Simulation summary

Crystal	System	Functional	Remark	Result
Si/Ce co-substituted Pca2₁ Hf0.5Zr0.5O2 (Si on 3.12% of cation sites, Ce on 3.12% of cation sites)	0 GPa, Hf15Zr15SiCeO64 quasirandom supercell, single configuration	r²SCAN+rVV10	-	Z*(Si), mean 4.09 e; Z*(Hf), mean 5.25 e; Z*(Zr), mean 5.34 e; Z*(Ce), mean 5.51 e; Z*(O), mean -2.63 e
R3m InGaZnO4 with 11.1% of the Zn atoms replaced by V (1.4×10²¹ cm⁻³)	non-SOC calculation, crystal with distinct Ga and Zn layers, ordered array of charge-neutral dopants, undoped lattice constants from r2SCAN	LAK on r²SCAN geometries	not checked against measurements	computed band gap Eg of the undoped host 1.981 eV
Ce-doped monoclinic HfO2 (P21/c) with 12.5% of cation sites substituted	in-plane cell vectors of the polar phase's (001) plane scaled by +2% biaxial strain, own orientation of lowest energy, one special quasi-random Hf28Ce4O64 cell	DFT (r2SCAN)	not checked against measurements	energy above the polar Pca2_1 film -65.1 meV per formula unit
(101) face of α-cristobalite SiO2 carrying 4.9 NH2 per nm²	etch step (*O)3SiF + HF(g) + NH3(g) → (*O)2SiF2 + *OH + NH3(g) (HF breaking the Si-O back bond, with NH3 as the proton's relay), 1.63 nm² supercell	RPBE//r²SCAN+rVV10	not checked against measurements; the surface is metastable, as it has a lower form	energy of co-adsorption of both molecules prior to reaction (exothermic negative) -0.57 eV; net energy change from isolated reactants to isolated products 0.40 eV; ΔEr for the most favorable site identified (isolated reactants → isolated products) -0.11 eV; reaction energy before product desorption (relative to isolated reactants) 0.54 eV
gaseous CrO(NEtMe)2	name: bis(ethylmethylamido)oxochromium	ωB97M-V//ωB97X-D3(BJ)	not checked against measurements	adiabatic electron affinity (AEA) 1.51 eV
a-InGaZnO (In:Ga:Zn = 4:1:1)	In atom (bonded to 6 O; to 5 O without the defect; 2.72 Å from the defect) at interstitial H (charge -1; as a hydroxyl; nearest metals Zn at 2.4 Å, In at 2.6 Å, In at 2.7 Å, In at 3.0 Å and In at 3.3 Å)	HSE06 on r²SCAN geometries	such values missed their lab check, which had only other elements; a learned potential made the glass; metals trap two of the electrons, and in HSE06 such forms are almost never as stable as charge +1; includes a lasting rearrangement of the glass	C_Q(¹¹⁵In) -122 MHz
amorphous In-Ga-Zn oxide (In:Ga:Zn = 1:4:1)	O atom (bonded to 3 Ga; 2.80 Å from the defect) at an O vacancy (charge 0; the missing O was bonded to 1 In and 2 Ga; nearest metals Ga at 1.3 Å, In at 1.9 Å, Ga at 2.0 Å, Zn at 3.3 Å and Ga at 3.4 Å)	DFT (r2SCAN)	not checked against measurements; a learned potential made the glass; with the core hole its sign may differ	initial-state contribution to the O 1s binding energy shift from the average over O atoms in the defect-free film -0.40 eV; initial-state ΔBE(O 1s) vs. the same atom without the defect -0.19 eV
gaseous Ge(hmds)2⁻	doublet, anion of: bis(bis(trimethylsilyl)amido)germanium	ωB97X-D3(BJ)	-	distance from the germanium centre to a ligand nitrogen atom 2.000 Å; θ(N–Ge–N) 100 deg